Calculated properties

Hf2Ta2S5Se3 (P3m1), at p = 3 GPa
functional: r²SCAN+D3(BJ)
calculated E_g: 0.00 eV

ZrS2O8 (C2/m), in the PtS2O8 lattice
functional: DD-PBE0
calculated E_g: 7.00 eV

Sn3S2Se4 (P3m1)
functional: HSE06+D3(BJ)
calculated E_g: 1.35 eV

CS2 (carbon disulfide) (Pbcn)
functional: evGW@r²SCAN
calculated E_g: 6.80 eV

Li2BaCd2Ge2 (R-3m), uniaxial strain ε = +2% along [1-100]
functional: OFR2
calculated E_g: 0.00 eV

ZrNbCu2Sn4 (Cm), at p = 16 GPa
functional: DFT-HSE06
calculated E_g: 0.00 eV

LaCu3Sb2 (P-3m1)
functional: vdW-DF
calculated E_g: 0.00 eV

Ni3ZnAl2 (P4/mmm)
functional: DFT-HSE06
calculated E_g: 0.00 eV

Cd2AsCl (R3m)
functional: HSEsol
calculated E_g: 0.00 eV

Cs2La2TeSe3 (P3m1), (11-20)-plane biaxial strain: +3%, cell clamped out of plane
functional: GW (G₀W₀@HSE06)
calculated E_g: 2.90 eV

KNaCdSnS4 (I-4), under +0.75% shear between [100] and [001]
functional: DFT-PBEsol
calculated E_g: 1.92 eV

AgSb2BiSe6, sheet
functional: HSE06@PBE
calculated E_g: 1.19 eV

LuOs2Ge2 (I4/mmm)
functional: DFT-HSE06
calculated E_g: 0.00 eV

rhombohedral Lu6MoO12
functional: DFT-PBEsol
calculated E_g: 1.90 eV

KRb3Na2Ir2Br12 (Cm)
functional: DFT-HSE06
calculated E_g: 3.13 eV

LiNb13O33 (C2/m), under +2.25% shear between [100] and [010]
functional: AM05
remark: doubtful: the cells may differ in a second way, such as a distortion that only some of them made, so their differences needn't come from the stated change
calculated E_g: 1.96 eV

In4SnC2S (P-6m2)
functional: DFT (LDA)
calculated E_g: 0.00 eV

AgGaTe2 (I-42d), +1% uniaxial strain along [110]
functional: CAM-B3LYP
calculated E_g: 3.43 eV
expt.: unstrained AgGaTe2 (chalcopyrite, I-42d): band gap = 1.32 eV (298 K, direct)

Sc2Y2GaAs5 (R-3m)
functional: DFT (LDA)
calculated E_g: 0.00 eV

Fe2CoGe (P4/mmm)
functional: DFT-HSE06
calculated E_g: 0.00 eV

Bi2O2Se (I4/mmm), +0.75% shear strain between [001] and [100]
functional: LDA (VWN)
calculated E_g: 0.37 eV

SrIrNi (Imma)
functional: DFT-HSE06
calculated E_g: 0.00 eV

VMoTaO6 (P42nm)
functional: SCAN+rVV10
remark: not the ground state; doubtful
calculated E_g: 0.00 eV

C4H5N3O5 (P-1), (001) plane strained biaxially by -2.4%
functional: HSE06+D3(BJ)
calculated E_g: 3.83 eV